We ran r2SCAN on AgCuPt [F-43m] and found that its polarization-averaged intraband plasma energy is 3.369 eV, its directionally averaged resistivity–mean free path product is 20.15 10⁻¹⁶ Ω m², its Poisson's ratio (Hill) is 0.407, its longitudinal wave speed cL in a polycrystal is 3.751 km s⁻¹, its shear sound speed (polycrystalline) is 1.487 km s⁻¹ and its Debye temperature from elastic constants is 196.8 K. We ran PBEsol on LaIn₃ [Pm-3m, #221] and found that its polarization-averaged intraband plasma energy is 5.797 eV and its directionally averaged resistivity–mean free path product is 11.86 10⁻¹⁶ Ω m².